DFT results

[r²SCAN] Ti4PtGa (space group I422), +2.4% biaxial strain in the (110) plane, other dimensions held: density of states within about 0.2 eV of the Fermi level = 1.347 states/eV per atom, energy relative to the unstrained cell = 15.90 meV/atom, mean in-plane stress, positive in tension = 6.424 GPa
[r2SCAN+D3(BJ)] C2H6IBi (space group Pbca, orthorhombic): energy of formation = -0.19 eV per atom
[MACE-MPA-0 (machine-learned potential)] Bi1 La1 O2 Y1 (space group P4/mmm, tetragonal): shear modulus (Hill average) = 18.30 GPa, Young's modulus (Hill average) = 50.37 GPa, elastic constant C11 = 110.7 GPa, elastic constant C12 = 70.46 GPa, elastic constant C13 = 39.69 GPa, elastic constant C33 = 98.57 GPa
[HSE06] hexagonal lanthana: theoretical band gap = 5.31 eV [experiment: band gap = 5.8 eV (hexagonal)]
[r²SCAN] Al1 C2 Ge1 Mo4 (space group P-6m2, hexagonal), +2.4% biaxial strain in the (10-10) plane, other dimensions held: density of states within about 0.2 eV of the Fermi level = 0.587 states/eV per atom, energy relative to the unstrained cell = 22.78 meV/atom, mean in-plane stress, positive in tension = 10.67 GPa
[PET-OMat-S (machine-learned potential)] LuIrAl (space group P-62m): lowest optical phonon at the zone centre (negative if imaginary) = 78.00 cm⁻¹
[OFR2] Cd5 S2 Se2 Te1 (space group C2/m, monoclinic) (remark: doubtful: it includes the strain energy of another functional's geometry): energy of formation = -0.55 eV per atom
[r²SCAN] Cd1 F6 Hf1 (space group P4/mmm, tetragonal), P4/mmm order with 67% unlike pairs: onset of strong absorption (10 per μm) = 7.077 eV, reflectance at 589 nm = 2.904 %, refractive index at 589 nm = 1.411, extinction coefficient at 589 nm = 0.000, refractive index at 193 nm = 1.616, extinction coefficient at 193 nm = 0.012